First-principles data

compound  system  theory  remark  result
a-In–Ga–Zn–O with cation ratio In:Ga:Zn = 1:3:6  Zn atom (neighbours O at 1.88, 1.90, 1.96 and 2.11 Å; nearest metal Zn at 2.89 Å; 4.42 Å from the defect) at interstitial H (charge 0; as H on metal; nearest metals Zn at 1.7 Å, Zn at 1.7 Å, Zn at 2.8 Å, Zn at 3.0 Å and Zn at 3.1 Å)  HSE06 on r²SCAN geometries  a learned potential made the glass; the structure isn't a minimum in HSE06; this form is never the stable one in HSE06  local s spin magnetization inside the PAW sphere -0.008 electrons; p contribution to the atom's net spin in its projector augmented-wave (PAW) sphere 0.008 electrons; d-orbital spin population in the atom's PAW sphere 0.037 electrons
a-In–Ga–Zn–O with cation ratio In:Ga:Zn = 1:2:1  O atom (neighbours Ga at 1.86 Å (which has 3 O), Ga at 1.99 Å (6 O), In at 2.11 Å (6 O), In at 2.57 Å (5 O); 2.87 Å from the defect) at an O vacancy holding one H (charge 0; as H on metal; the missing O was bonded to 2 Ga and 1 Zn; nearest metals Ga at 1.6 Å, Zn at 2.1 Å, Ga at 2.3 Å, Ga at 3.1 Å and Zn at 3.1 Å)  HSE06 on r²SCAN geometries  a learned potential made the glass; this form is never the stable one in HSE06  local s spin magnetization inside the PAW sphere 0.005 electrons; p contribution to the atom's net spin in its projector augmented-wave (PAW) sphere 0.056 electrons
a-In-Ga-O (cation ratio In:Ga = 3:1)  O atom (neighbours In at 2.07 Å (which has 5 O), In at 2.09 Å (6 O), In at 2.14 Å (5 O); 3.36 Å from the defect) at an O vacancy (charge +1; the missing O was bonded to 1 In and 2 Ga; nearest metals Ga at 1.7 Å, In at 2.1 Å, Ga at 2.1 Å, Ga at 3.2 Å and In at 3.2 Å)  r2SCAN meta-GGA  a learned potential made the glass; this form is never the stable one in HSE06  local s spin magnetization inside the PAW sphere 0.006 electrons; p contribution to the atom's net spin in its projector augmented-wave (PAW) sphere 0.055 electrons
a-In–Ga–Zn–O with cation ratio In:Ga:Zn = 2:1:2  O atom (neighbours Ga at 1.87 Å (which has 3 O), Zn at 2.06 Å (4 O), In at 2.17 Å (5 O), Zn at 2.24 Å (4 O); 3.23 Å from the defect) at an O vacancy (charge +1; the missing O was bonded to 2 Ga and 1 Zn; nearest metals Ga at 1.6 Å, Zn at 2.2 Å, Ga at 2.7 Å, Zn at 2.9 Å and Ga at 3.4 Å)  r2SCAN meta-GGA  a learned potential made the glass; this form is never the stable one in HSE06  local s spin magnetization inside the PAW sphere 0.003 electrons; p contribution to the atom's net spin in its projector augmented-wave (PAW) sphere 0.048 electrons
amorphous InGaZnO4 (cooled at 270 K/ps)  O atom (neighbours In at 2.07 Å (which has 6 O), In at 2.07 Å (4 O), In at 2.17 Å (6 O); 3.09 Å from the defect) at an O vacancy (charge +1; the missing O was bonded to 1 In, 1 Ga and 2 Zn; nearest metals Ga at 1.9 Å, In at 2.2 Å, Zn at 2.4 Å, Zn at 2.6 Å and Ga at 3.4 Å)  r2SCAN meta-GGA  a learned potential made the glass; this form is never the stable one in HSE06  local s spin magnetization inside the PAW sphere 0.004 electrons; p contribution to the atom's net spin in its projector augmented-wave (PAW) sphere 0.045 electrons
a-In–Ga–Zn–O with cation ratio In:Ga:Zn = 5:1:6  O atom (neighbours Zn at 1.91 Å (which has 4 O), Zn at 1.92 Å (3 O), In at 2.07 Å (5 O); 2.58 Å from the defect) at interstitial H (charge 0; as H on metal; nearest metals Zn at 1.7 Å, Zn at 1.8 Å, Ga at 2.9 Å, In at 3.0 Å and Zn at 3.1 Å)  r2SCAN meta-GGA  a learned potential made the glass; the structure isn't a minimum in HSE06; this form is never the stable one in HSE06  local s spin magnetization inside the PAW sphere 0.002 electrons; p contribution to the atom's net spin in its projector augmented-wave (PAW) sphere 0.090 electrons
a-In–Ga–Zn–O with cation ratio In:Ga:Zn = 2:3:1  Zn atom (neighbours O at 1.90, 1.99, 2.00 and 2.11 Å; nearest metal Ga at 2.82 Å; 5.11 Å from the defect) at an O vacancy (charge +1; the missing O was bonded to 1 In, 1 Ga and 1 Zn; nearest metals In at 1.9 Å, Zn at 2.3 Å, Ga at 2.6 Å, In at 3.0 Å and In at 3.2 Å)  LAK on r²SCAN geometries  a learned potential made the glass; this form is never the stable one in HSE06  local s spin magnetization inside the PAW sphere 0.002 electrons; p contribution to the atom's net spin in its projector augmented-wave (PAW) sphere 0.002 electrons; d-orbital spin population in the atom's PAW sphere 0.001 electrons
a-In-Zn-O (cation ratio In:Zn = 5:1)  H atom (neighbours Zn at 1.75 Å (which has 4 O), In at 2.10 Å (4 O); nearest O at 2.29 and 2.43 Å) at interstitial H (charge 0; as H on metal; nearest metals Zn at 1.7 Å, In at 2.1 Å, In at 3.0 Å, In at 3.1 Å and In at 3.2 Å)  LAK on r²SCAN geometries  a learned potential made the glass; the structure isn't a minimum in HSE06; this form is never the stable one in HSE06  local s spin magnetization inside the PAW sphere 0.160 electrons
a-Ga-Zn-O (cation ratio Ga:Zn = 1:5)  Zn atom (neighbours O at 1.93, 1.96 and 2.06 Å; nearest metal Ga at 2.71 Å; 1.96 Å from the defect) at an O vacancy holding one H (charge 0; as H on metal; the missing O was bonded to 1 Ga and 3 Zn; nearest metals Ga at 1.6 Å, Zn at 2.0 Å, Zn at 2.1 Å, Zn at 2.8 Å and Ga at 3.2 Å)  LAK on r²SCAN geometries  a learned potential made the glass; this form is never the stable one in HSE06  local s spin magnetization inside the PAW sphere 0.068 electrons; p contribution to the atom's net spin in its projector augmented-wave (PAW) sphere 0.056 electrons; d-orbital spin population in the atom's PAW sphere 0.004 electrons
amorphous Ga₂O₃ (a-Ga₂O₃)  O atom (neighbours Ga at 1.82 Å (which has 3 O), Ga at 1.87 Å (5 O), Ga at 1.93 Å (5 O); 6.1 Å from the defect) at an O vacancy holding one H (charge 0; as H on metal; the missing O was bonded to 3 Ga; nearest metals Ga at 1.8 Å, Ga at 1.8 Å, Ga at 1.9 Å, Ga at 3.1 Å and Ga at 3.7 Å)  r2SCAN meta-GGA  a learned potential made the glass; this form is never the stable one in HSE06  local s spin magnetization inside the PAW sphere 0.007 electrons; p contribution to the atom's net spin in its projector augmented-wave (PAW) sphere 0.050 electrons
amorphous In-Ga oxide (In:Ga = 1:1)  O atom (neighbours Ga at 1.92 Å (which has 5 O), In at 2.12 Å (5 O), In at 2.21 Å (6 O), In at 2.44 Å (4 O); 2.79 Å from the defect) at an O vacancy (charge +1; the missing O was bonded to 2 In and 1 Ga; nearest metals In at 2.1 Å, In at 2.3 Å, Ga at 3.3 Å, In at 3.4 Å and In at 3.6 Å)  HSE06 on r²SCAN geometries  a learned potential made the glass; it may ionize in a larger cell; this form is never the stable one in HSE06  local s spin magnetization inside the PAW sphere 0.017 electrons; p contribution to the atom's net spin in its projector augmented-wave (PAW) sphere 0.037 electrons
a-Ga-Zn-O (cation ratio Ga:Zn = 1:1)  Zn atom (neighbours O at 1.94, 2.02, 2.03 and 2.11 Å; H at 1.89 Å; nearest metal Zn at 2.80 Å; 1.89 Å from the defect) at interstitial H (charge 0; as H on metal; nearest metals Zn at 1.8 Å, Zn at 1.9 Å, Ga at 2.5 Å, Ga at 3.2 Å and Zn at 3.5 Å)  HSE06 on r²SCAN geometries  a learned potential made the glass; the structure isn't a minimum in HSE06; this form is never the stable one in HSE06  local s spin magnetization inside the PAW sphere -0.007 electrons; p contribution to the atom's net spin in its projector augmented-wave (PAW) sphere 0.001 electrons; d-orbital spin population in the atom's PAW sphere 0.033 electrons
a-In–Ga–Zn–O with cation ratio In:Ga:Zn = 1:1:2  H atom (neighbours Zn at 1.83 Å (which has 3 O), In at 1.88 Å (5 O); nearest O at 2.58 and 2.62 Å) at an O vacancy holding one H (charge 0; as H on metal; the missing O was bonded to 2 In and 2 Zn; nearest metals In at 1.9 Å, Zn at 2.0 Å, Zn at 2.2 Å, In at 2.7 Å and Zn at 3.5 Å)  HSE06 on r²SCAN geometries  a learned potential made the glass; this form is never the stable one in HSE06  local s spin magnetization inside the PAW sphere 0.014 electrons
a-In–Ga–Zn–O with cation ratio In:Ga:Zn = 2:1:3  O atom (neighbours Ga at 1.91 Å (which has 3 O), Zn at 1.95 Å (4 O), Ga at 1.96 Å (5 O), Zn at 2.04 Å (4 O); 2.73 Å from the defect) at an O vacancy (charge +1; the missing O was bonded to 1 In, 1 Ga and 1 Zn; nearest metals Ga at 2.0 Å, Zn at 2.2 Å, In at 2.3 Å, In at 2.9 Å and Zn at 3.2 Å)  r2SCAN meta-GGA  a learned potential made the glass; this form is never the stable one in HSE06  local s spin magnetization inside the PAW sphere 0.005 electrons; p contribution to the atom's net spin in its projector augmented-wave (PAW) sphere 0.042 electrons
amorphous In-Ga-Zn oxide (In:Ga:Zn = 1:4:1)  O atom (neighbours Ga at 1.86 Å (which has 5 O), Ga at 1.96 Å (5 O), Zn at 2.00 Å (5 O); 2.21 Å from the defect) at an O vacancy holding one H (charge 0; as H on metal; the missing O was bonded to 2 Ga; nearest metals Ga at 1.8 Å, Ga at 2.5 Å, Zn at 2.7 Å, Ga at 2.8 Å and Zn at 3.0 Å)  HSE06 on r²SCAN geometries  a learned potential made the glass; this form is never the stable one in HSE06  local s spin magnetization inside the PAW sphere 0.009 electrons; p contribution to the atom's net spin in its projector augmented-wave (PAW) sphere 0.114 electrons
amorphous In-Ga-Zn oxide (In:Ga:Zn = 1:3:2)  H atom (neighbours Ga at 1.68 Å (which has 3 O), Ga at 1.74 Å (3 O); nearest O at 2.66 and 2.72 Å) at an O vacancy holding one H (charge 0; as H on metal; the missing O was bonded to 3 Ga; nearest metals Ga at 1.9 Å, Ga at 1.9 Å, Ga at 2.0 Å, Ga at 3.3 Å and Ga at 3.3 Å)  LAK on r²SCAN geometries  a learned potential made the glass; it may ionize in a larger cell; this form is never the stable one in HSE06  local s spin magnetization inside the PAW sphere 0.006 electrons